Al2CuPd (space group P4/mmm), neutral antisite Cu on the Pd sublattice, 32-atom host supercell
functional: r2SCAN
mean outward displacement of first-shell atoms from the defect site: -0.015 Å
displacement d_max of the most displaced host atom: 0.047 Å